First-principles data

r2SCAN+rVV10 predicts that the WF6/TaC(100) adsorption system with a bare substrate (associative (non-dissociative) adsorption at 0.78 nm⁻²) has a net Bader charge on the adsorbate of -1.39 e and a work function change on adsorption of 1.42 eV. r2SCAN on HSE06 geometries gives a Ga_Si-Ge_Si pair in alpha-quartz SiO2 (space group #154) (charge +1, spin 1, about C1 symmetry, nucleus: O with 2 Si at 1.59 to 1.64 Å, 4.09 Å from the atom with the most spin) (remark: in a test radical the isotropic part was over 25% off the all-electron value) an isotropic ¹⁷O hyperfine coupling a of -8.07 MHz and an axial ¹⁷O hyperfine coupling b (A∥ = a + 2b) of -9.63 MHz. DFT-PBEsol gives the open step along [11-2] on the (111) surface of NiSi2 (fluorite structure, unreconstructed, terrace ending in a whole Si-Ni-Si layer, one layer high, from the vicinal (375) surface with terraces 9.5 Å wide, second lowest-energy edge termination in PBEsol at midway chemical potentials, whose least coordinated atom is Si with 5 neighbours, stoichiometric, mean over the Ni atoms with 7 neighbours within 2.80 Å) an outward displacement from the bulk site (normal to the vicinal surface) of -0.01 Å, a mean change in its bond lengths from the bulk of -0.2 % and a centre of its occupied d states (relative to the Fermi level) of -3.10 eV. r2SCAN on HSE06 geometries gives the point defect Se_O in bixbyite In2O3 (charge +1, spin 1/2, about C1 symmetry, nucleus: O with 4 In at 2.22 to 2.49 Å and 1 Se at 2.36 Å, 2.36 Å from the atom with the most spin) (remark: this charge is never the stable one; in a test radical the isotropic part was over 25% off the all-electron value) an isotropic ¹⁷O hyperfine coupling a of -123 MHz and an axial ¹⁷O hyperfine coupling b (A∥ = a + 2b) of -55.5 MHz. r2SCAN ΔSCF on r2SCAN+rVV10 geometries gives a surface O atom (bonded to H and Ir, and to Si of the adsorbate; 1.1 Å above the adsorbate-free surface's top heavy atom) beside reacted SiH2(NMe2)2 (split into C4H12N2Si (on Ir and O), H (on O) and H (on Ir)) on (2×2) phase of fcc-site O on Ir(111) at 1/4 ML coverage (adsorbed at an areal density of 0.98/nm²) (remark: its lab check passed, but had no case like this; other products may be lower) a core-level O 1s binding energy (from the Fermi level, calibrated to one measured line) of 531.96 eV. LAK on r2SCAN geometries gives an O atom (bonded to 3 In and 1 Ga; 3.98 Å from the defect) at an O vacancy (charge +2; the missing O was bonded to 3 In and 1 Ga; nearest metals In at 2.0 Å, In at 2.2 Å, Ga at 2.4 Å, In at 2.8 Å and Zn at 3.6 Å) in low-density amorphous InGaZnO4 (4.75 g/cm³) (remark: such values missed their lab check; a learned potential made the glass; includes a lasting rearrangement of the glass) a quadrupole coupling C_Q of ¹⁷O of 3.57 MHz. transition-state theory on PBEsol with r2SCAN+rVV10's prefactor predicts that a lone Cu ad-atom on Re(0001) (remark: the same calculation in r2SCAN+rVV10 missed its lab check on barriers) has a rate per path of hopping in the easiest direction (25 °C) of 9.5e+08 s⁻¹, a rate per path of hopping in the easiest direction (100 °C) of 4.6e+09 s⁻¹, a rate per path of hopping in the easiest direction (250 °C) of 2.8e+10 s⁻¹ and a rate per path of hopping in the easiest direction (400 °C) of 7.4e+10 s⁻¹. RPBE//rev-vdW-DF2 gives the reaction cyclo[CH(SiH3)CHCHCHCH]* → (Cp)* + SiH3* on Si-terminated Mo5Si3(110) (remark: it probably has a faster way to split) an activation barrier from the adsorbed reactant of 1.13 eV and an energy of the transition state relative to the gas-phase reactant of 0.74 eV. DFT-r2SCAN gives an O atom (bonded to 3 Ga; 3.28 Å from the defect) at an O vacancy (charge 0; the missing O was bonded to 1 Ga and 2 Zn; nearest metals Zn at 1.4 Å, Ga at 1.7 Å, Zn at 1.9 Å, Ga at 3.1 Å and Ga at 3.4 Å) in amorphous Ga-Zn mixed oxide with a molar Ga-to-Zn ratio of 1:1 (remark: such values missed their lab check; a learned potential made the glass) a quadrupole coupling C_Q of ¹⁷O of 5.85 MHz and a field-gradient asymmetry η of 0.27. HSE06 on r2SCAN geometries predicts that a Zn atom (bonded to 4 O at 1.96 to 2.16 Å) in amorphous Ga-Zn mixed oxide with a molar Ga-to-Zn ratio of 1:5 (quenched structure 6, no defects) (remark: such values missed their lab check; a learned potential made the glass) has a quadrupole coupling C_Q of ⁶⁷Zn of 18.8 MHz. B3LYP-D4/C-PCM gives the second intermediate in the aqueous cleavage of the Si-N bond of Si(OSiH3)2(NH2)-NHSiH3 (a cluster model of silicon oxynitride) by HF with HCl (3 further explicit waters, etchant at 1 mol/L, its parts already together, associative path; at this point: adduct) a Si-N distance (bond to the leaving group) of 1.843 Å, a Si-F distance (new bond) of 1.717 Å and an angle between the new bond and the bond to the leaving group of 88 degrees. DD-r2SCAN gives Ta on Hf's site in HfZrO4 (space group Pc) (net spin 1 μB at charge -2 and 0 μB at charge -3) (remark: one charge is never the lowest (negative U)) a transition level above valence band (-2/-3) of 5.54 eV and a transition level below conduction band (-2/-3) of 0.79 eV. DFT-PBEsol gives the band of the antisymmetric Si-Cl stretch of Cl bonded to Hf and Si (mixed with the antisymmetric Hf-O stretch of O bonded to three Hf and Si; one mode per cell) at the reacting site after the step O-H* + Si2Cl6 → O-Si(SiCl3)Cl2* + HCl (SiCl3 = trichlorosilyl) on hydroxylated (-111) surface of monoclinic HfO2 with 2.3 terminal OH/nm² and 2.3 bridging OH/nm² (cell covering 1.3 square nanometres) (remark: such values missed their lab check in r2SCAN+rVV10; the product may have lower forms) a harmonic wavenumber of 390 cm-1. r2SCAN-D4/SMD//B3LYP-D4 gives oxidation of the Ge-H bond of Ge(GeH3)3-H (Ge cluster model) by H2O2(aq) with NH3(aq) (concerted oxidation pathway, 3 extra explicit waters, 1 mol L⁻¹ pre-associated etchant) (remark: this method missed its lab check; ωB97M-V's barriers for Ge and SiGe are far above those from measured etch rates) a Gibbs energy barrier at 25 °C (largest rise from the reactants or any minimum reached first) of 86.4 kJ/mol and a log10 of the Eyring rate per bond in s⁻¹ (25 °C, 1 mol/L of preassociated etchant) of -2.3. DFT-r2SCAN predicts that the Ni-Al compound NiAl (space group #221) (relaxed shear on the (110) plane in the [001] direction at a fixed hydrostatic pressure of −2 GPa, stress and strain measured from equilibrium at that pressure) (remark: past the first instability in r2SCAN) has a strain enthalpy (at 21% shear strain) of 173.8 meV/atom, a strain enthalpy (at 24.5% shear strain) of 220.4 meV/atom, a strain enthalpy (at 28% shear strain) of 266.7 meV/atom and a strain enthalpy (at 31.5% shear strain) of 312.1 meV/atom. CCSD(T)//ωB97X-D3(BJ) gives the F⁺ + CH2CHCF2CF2 + 2e⁻ channel in electron ionization of gaseous C2F5CH=CH2 (parent molecule: 3,3,4,4,4-pentafluoro-1-butene) a thermochemical threshold energy at 0 K of 22.71 eV. ωB97X-D3(BJ) predicts that the reactant complex of the gas-phase protolysis MoO2(acac)2 + (CH3)3CNH2 → MoO2((CH3)3CNH)(acac) + Hacac (singlet; Hacac: acetylacetone (enol), acac: acetylacetonate) has a Mo-O distance (bond that the reaction breaks) of 1.94 Å, a Mo-O Mayer bond order (bond that the reaction breaks) of 0.77, a H-N distance (bond that the reaction breaks) of 1.03 Å, a H-N Mayer bond order (bond that the reaction breaks) of 0.92, a Mo-N distance (bond that the reaction forms) of 2.36 Å and a Mo-N Mayer bond order (bond that the reaction forms) of 0.38. r2SCAN+rVV10 gives lone calcium atom on a free-standing one-layer 1H-MoTe2 membrane with one missing Te atom in the top face (adsorption geometry, approach from the underside) (remark: this method missed its lab check) a height above the sheet's mid-plane of -3.71 Å. PW6B95-D3(BJ)//ωB97X-D3(BJ) predicts that the post-reaction complex of the ligand exchange VCl4 + BH3 → VHCl3 + BH2Cl in the gas phase (S = 1/2) (remark: not checked against measurements) has an enthalpy at 298 K relative to the separated reactants of -73.4 kJ/mol. PBEsol on rescaled r2SCAN geometries gives an extra O atom in amorphous Mo36Si18N46 (mean over cells, most stable site half filled in equilibrium with ideal triplet O2 gas) (remark: not checked against measurements; a most stable site has a host atom moved to another place, and a lower one may have been missed; a learned potential made the glass) a log10 of the gas pressure in bar (25 °C) of -100.5, a log10 of the gas pressure in bar (100 °C) of -78.4 and a log10 of the gas pressure in bar (400 °C) of -39.2. RPBE//rev-vdW-DF2 predicts that the reaction N2H4* → 2 NH2* on Ru(10-15) precovered with 8.9 O per nm² (1.35 nm² cell) (remark: not checked against measurements; the layer rearranges into a higher form than its reference, and a lower one may exist; the search may have missed a lower arrangement of the layer) has a reaction energy (each species adsorbed separately) of -1.90 eV. DD-r2SCAN gives an Al_Si-N_O pair in sinoite (Si2N2O) (lowest formation energy configuration for each q) (remark: the pair may not be bound; the supercell may bias an open shell's anisotropy; not checked against measurements) a slope of the formation energy with tensile biaxial strain in the (001) plane (charge -1, Fermi level at the valence band top) of -201 meV/% and a slope of the formation energy with tensile strain under uniaxial stress along [100] (charge -1, Fermi level at the valence band top) of -100 meV/%. DFT-HSE06 gives interstitial O in amorphous In-Ga-Zn-O with an In:Ga:Zn atomic ratio of 1:2:1 (site hosting a peroxide anion at net defect charge 0, cation–O distances 1.87 Å (Ga) and 2.22 Å (Zn) for one atom, 1.96 Å (Zn) and 2.15 Å (In) for the other) (remark: a learned potential made the glass; not checked against measurements, and a related check on crystals missed; a single hole may be bound too weakly; one site in one model; includes a lasting rearrangement of the glass) a transition level below conduction band (0/-1) of 0.83 eV, a transition level above valence band (0/-1) of 1.98 eV and a transition level above valence band (-1/-2) of 1.29 eV. r2SCAN+rVV10 gives the removal of one surface atom as GaBr3(g) on Br-covered GaAs(110) at a coverage of 5.9 Br atoms/nm², starting from the clean surface (simulation cell with a 1.35 nm² cross-section parallel to the surface) (remark: not checked against measurements; a rebuilt layer, which a real surface needn't reach; an upper bound) a removal energy (at the easiest site found, with any ligands taken from the surface) of 3.90 eV. HSE06-D3(BJ)//r2SCAN+rVV10 with a CCSD(T) cluster correction predicts that the etch step F2(g) → F (on the site's neighbour Si) + F (on the site's own Si), with the surface's Si-Si parted (the first reaction of F2 near the Si-Si back bond of (*Si)(*SiH)SiF2; once the site has reacted with 1 HF) on Si(110):H (1 H per top Si) (computational cell spanning 1.25 nm² in the surface plane) (remark: not checked against measurements; its electronic state is in doubt) has an adsorption energy before reaction (negative if bound) of -0.07 eV. r2SCAN-D4/SMD//B3LYP-D4 gives the reaction of H2O2 with Hf(OH)F2–OHf(OH)3 (model compound for HfO2) in water that cleaves the Hf–O linkage but not the reagent's O–O bond (extra explicit waters: 3, etchant: 1 M, path: new group binds to the metal first) (remark: this method missed its lab check; includes the metal's uptake of water; the metal may hold too few waters; forms with a further bridge, which can be much lower, were left out) a Gibbs energy of the reactant complex relative to the separated reactants (25 °C) of -95.2 kJ/mol, a Gibbs energy of the first transition state relative to the separated reactants (Hf-O forms, 25 °C) of -76.9 kJ/mol, a Gibbs energy of the first intermediate relative to the separated reactants (with the bond whole and a new group other than water on the metal, 25 °C) of -110.0 kJ/mol, a Gibbs energy of the second intermediate relative to the separated reactants (with the bond whole and a new group other than water on the metal, 25 °C) of -136.9 kJ/mol, a Gibbs energy of the third transition state relative to the separated reactants (Hf-O breaks, 25 °C) of -76.7 kJ/mol and a Gibbs energy of the product complex relative to the separated reactants (25 °C) of -100.7 kJ/mol. DFT-r2SCAN predicts that a Ge dangling bond (backed by three Ge) near the interface of SiO2 on Ge(001) (1.1 Å into the Ge from interface 2, total charge +1, reaction: Ge-H + H on an anion → bare Ge + H2) (remark: one path at one site in one model; the reactants have a lower arrangement; not checked against measurements) has a forward barrier of 0.57 eV. PBEsol ΔSCF on HSE06 geometries gives a Ga atom (bonded to 4 O at 1.82 to 1.89 Å; 3.3 Å from the defect's centre; 0.5 Å into the amorphous Al2O3 from the interface) at an O vacancy with added 2 H (charge +4; 2.5 Å into the β-Ga2O3 from the interface) in a stack of amorphous Al2O3 film on a β-Ga2O3(-201) substrate (remark: atoms' shifts narrowly missed their lab check; one small model of the interface; the glass has partly ordered; includes a wider rearrangement of the stack; atoms move off their sites; the passivant doesn't stay bonded at the defect; includes this model's interface dipole) a core-level Ga 2p binding-energy shift (relative to the mean line inside the β-Ga2O3 without the defect) of 1.29 eV, an initial-state part of the Ga 2p shift (relative to the mean line inside the β-Ga2O3 without the defect) of 1.35 eV and a final-state (screening) part of the Ga 2p shift (relative to the mean line inside the β-Ga2O3 without the defect) of -0.06 eV. PBEsol on r2SCAN geometries predicts that the point defect Zn_Ta in tantalum nitride (Ta4N5) (space group #87) (chemical potentials bounded by the elemental phases or spontaneous vacancy formation, competing compounds not considered) (remark: not checked against measurements) has a solution energy (Ta-rich, Zn from bulk Zn) of 3.29 eV and a solution energy (N-rich, Zn from bulk Zn) of 0.46 eV. r2SCAN+rVV10 on r2SCAN geometries gives brittle cleavage parallel to the (11-20) crystallographic plane of molybdenum carbide (MoC) (space group #187) (WC prototype, cleavage across a 1.46 Å interplanar gap, each surface terminated by both Mo and C) (remark: not checked against measurements) a relaxed work of separation (both faces together, in the 1×1 cell) of 7.86 J/m², a rigid work of separation (both faces together, unrelaxed) of 8.87 J/m² and a peak traction (in rigid separation, estimated at r2SCAN's peak opening) of 62.9 GPa. DD-PBE0 on HSE06 geometries predicts that a N_C-S_C pair in diamond (C) (charge 0, spin 1/2, about Cs symmetry, nucleus: C with 3 C at 1.49 to 1.53 Å and 1 S at 1.77 Å, 1.77 Å from the atom with the most spin) (remark: this charge is never the stable one) has an isotropic ¹³C hyperfine coupling a of 166 MHz, an axial ¹³C hyperfine coupling b (A∥ = a + 2b) of 11.1 MHz and a net spin on the atom (in its Voronoi cell) of 0.107 electrons. ωB97M-V/SMD//B3LYP-D4 predicts that F⁻-induced Si–N bond scission in SiF3-N(SiH3)2 (a cluster representing silicon nitride) in water (6 additional explicit water molecules, 1 M etchant, associative mechanism) (remark: this method missed its lab check; ωB97M-V's Si-N barriers are far below those from measured etch rates) has a gas-phase electronic part of the Gibbs energy barrier at 25 °C of 97.1 kJ/mol, a continuum solvation part of the Gibbs energy barrier at 25 °C of -42.8 kJ/mol, a zero-point part of the Gibbs energy barrier at 25 °C of -13.1 kJ/mol, a thermal enthalpy part of the Gibbs energy barrier at 25 °C of -5.3 kJ/mol and an entropic (-TΔS) part of the Gibbs energy barrier at 25 °C of 13.1 kJ/mol.